First-principles data

At the hybrid DFT (HSE06) level, the (010) surface of Fe2C (diiron carbide) (space group Pbcm) (film thickness 4.9 Å) shows a work function of 4.67 eV.